Calculated properties

With rev-vdW-DF2, we obtain for NaSnP (P63mc) (remark: without LO-TO splitting) a top optical phonon of 310 cm⁻¹.
With MACE-MPA-0 (machine-learned potential), we obtain for GaInCu2Te4 (I-4) (remark: without LO-TO splitting) a top optical phonon of 179 cm⁻¹.